Calculations on SiH3Cl adsorbed on OH-terminated amorphous SiO2 (4.1 OH nm⁻²) (in-plane cell area 1.45 nm²) with transition-state theory on rev-vdW-DF2//r²SCAN+rVV10 (remark: not checked against measurements; one patch of a glass that a learned potential made; the slab has a lower form) yield an Arrhenius activation energy for molecular desorption (250 °C) of 0.40 eV, a base-10 logarithm of the rate constant for desorption of the intact molecule in s⁻¹ at 150 °C of 10.3, a base-10 logarithm of the rate constant for desorption of the intact molecule in s⁻¹ at 250 °C of 11.3, a base-10 logarithm of the rate constant for desorption of the intact molecule in s⁻¹ at 350 °C of 11.9 and a base-10 logarithm of the rate constant for desorption of the intact molecule in s⁻¹ at 450 °C of 12.3.
Calculations on the reaction O-[C5H13O2Si]* + MoCl5 → O-MoCl4* + [C5H13O2Si]Cl at a full inhibitor layer of trimethoxy(propyl)silane (bound by Si(nPr)(OMe)3 + H* → SiC5H13O2* + CH4O; 2.0 per nm²) on OH-terminated amorphous TiO2 (4.1 OH nm⁻²) (cell footprint 1.46 nm², gas pressure set to 10 Pa) with transition-state theory on rev-vdW-DF2//r²SCAN+rVV10 (remark: not checked against measurements; an unconfirmed saddle; one patch of a glass that a learned potential made; with estimated vibrations) yield a log10 of the net rate per site in s⁻¹ at 250 °C, ignoring competing reactions of -10.5, a log10 of the net rate per site in s⁻¹ at 400 °C, ignoring competing reactions of -8.5 and a log10 of the net rate per site in s⁻¹ at 550 °C, ignoring competing reactions of -7.2.
Calculations on an O atom (bonded to 1 In and 2 Ga at 1.88 to 2.13 Å) in a-In–Ga–Zn–O with cation ratio In:Ga:Zn = 1:3:6 (no defects, quench #1) with r²SCAN with semicore states (remark: such values missed their lab check; a learned potential made the glass) yield a ¹⁷O quadrupole coupling constant (C_Q) of 5.37 MHz.
Calculations on gaseous HfHF (name: fluorohydridohafnium) with binary-encounter-Bethe (BEB) theory on Hartree-Fock orbitals with an ωB97M-V threshold (remark: not checked against measurements; Hartree-Fock's electronic state may differ from DFT's; spin-contaminated) yield a 50 eV total electron ionisation (EI) cross-section of 6.38 Å², a 70 eV total electron ionisation (EI) cross-section of 6.49 Å², a 100 eV total electron ionisation (EI) cross-section of 6.20 Å², a 200 eV total electron ionisation (EI) cross-section of 4.91 Å², a 500 eV total electron ionisation (EI) cross-section of 2.93 Å² and a 1000 eV total electron ionisation (EI) cross-section of 1.79 Å².
With r2SCAN, we obtain for an In atom (bonded to 5 O and 1 H; to 6 O without the defect; 1.94 Å from the defect) at an O vacancy holding two H (charge 0; as two H on metals; the missing O was bonded to 1 In and 2 Ga; nearest metals Ga at 1.9 Å, Ga at 2.0 Å, In at 2.3 Å, In at 3.2 Å and Ga at 3.2 Å) in indium gallium oxide (amorphous, 3 In per 1 Ga) (remark: not checked against measurements; a learned potential made the glass; with the core hole its sign may differ) an initial-state chemical shift of the In 1s binding energy from its mean in the defect-free film of -0.23 eV and an initial-state In 1s core-level binding energy shift relative to the same atom in the defect-free structure of 0.30 eV.
Calculations on an O atom (bonded to 1 Ga and 3 Zn at 1.86 to 2.05 Å) in low-density amorphous structure of InGaZnO4 at 4.75 grams per cubic centimetre (no defects, quench #5) with r²SCAN with semicore states (remark: such values missed their lab check; a learned potential made the glass) yield a ¹⁷O quadrupole coupling constant (C_Q) of -2.79 MHz.
Calculations on electron-attachment-induced PF3 loss from gas-phase Mo(PF3)4 giving Mo(PF3)3⁻ with r²SCAN-D4//ωB97X-D3(BJ) (remark: not checked against measurements) yield a 0 K thermochemical threshold energy of -0.21 eV.
Calculations on interstitial H near the interfaces of Hf0.5Zr0.5O2 over SiO2 on Si(001) (1.0 Å into Si, measured from interface 1, the upper (001) Si face in contact with SiO2, 2 Si bonds (q = +1), 1 Si bonds (q = -1)) with r2SCAN (remark: one site in one model; one charge is only metastable; a lower state of another sort isn't counted; the same calculation in HSE06 missed its lab check) yield a (+1/0) charge transition level above the Si VBM of 0.79 eV.
Calculations on an I atom (bonded to Si; accepting 2 H bonds from O; one of 2 alike) of intact adsorbed SiH2I2 on hydroxylated α-Al2O3(0001) surface with 15.3 bridging OH groups per nm² (adsorbed at a surface density of 0.73 × 10¹⁴ per cm²) with PBEsol ΔSCF on r²SCAN+rVV10 geometries (remark: not checked against measurements) yield an I 3d5/2 BE shift (reference: I attached to Si in SiH2I2 vapor) of -3.29 eV.
Calculations on the gas-phase reaction YCp2(OiPr) → YCp2 + OiPr with CCSD(T)//PBE0-D3(BJ) (remark: not checked against measurements; the program warned about an electronic state) yield a bond dissociation enthalpy, ΔH_298 of 495.9 kJ/mol.
Calculations on a Rh-for-Ga substitution in beta-gallium oxide (charge-state-specific ground-state geometry) with HSE06 (remark: the supercell may bias an open shell's anisotropy; not checked against measurements) yield a minimum principal component of the elastic dipole tensor, charge state +1, Fermi level at the valence band maximum (positive for expansion) of 0.0 eV, an elastic dipole tensor, middle principal component, q = +1, E_F at VBM, positive if the defect expands the lattice of 1.6 eV and a P_max(q = +1, E_F = E_VBM), largest eigenvalue of the elastic dipole tensor (positive = expansion) of 2.5 eV.
With PBE0-D3(BJ)//ωB97X-D3(BJ), we obtain for CN⁻ formation by electron attachment to gas-phase NCO with loss of a neutral oxygen atom (parent molecule: the neutral radical of the isocyanato ligand) (remark: not checked against measurements) a 0 K thermochemical threshold energy of 2.29 eV.
With transition-state theory on optB88-vdW//r²SCAN+rVV10, we obtain for the reaction RuO4 → RuO3* + O* on clean platinum (111) surface (cell footprint 1.07 nm², gas pressure set to 10 Pa) (remark: r2SCAN+rVV10 missed its lab check on sticking probabilities; a structure isn't fully relaxed; its electronic state is in doubt; the product can fall back, so it assumes a further step that takes 1 s) a log10 of the net rate per site in s⁻¹ at 150 °C, ignoring competing reactions of -2.7, a log10 of the net rate per site in s⁻¹ at 250 °C, ignoring competing reactions of -2.2, a log10 of the net rate per site in s⁻¹ at 350 °C, ignoring competing reactions of -2.0 and a log10 of the net rate per site in s⁻¹ at 450 °C, ignoring competing reactions of -2.1.
With r2SCAN, we obtain for the (0001) extrinsic stacking fault in gallium nitride (P63mc, no. 186) an expansion normal to the fault plane of 0.013 Å and a change in electron potential energy across the fault in the direction of the cation face of -0.287 eV.
Calculations on the gas-phase dissociative electron attachment e⁻ + RhOCl → RhCl + O⁻ with PBE0-D3(BJ)//ωB97X-D3(BJ) (remark: not checked against measurements) yield a 0 K thermochemical threshold energy of 2.36 eV.
With CCSD(T)//ωB97X-D3(BJ), we obtain for the gas-phase ion-pair formation e⁻ + TiMeCl → TiCl⁺ + CH3⁻ + e⁻ (remark: not checked against measurements) a 0 K thermochemical threshold energy of 9.79 eV.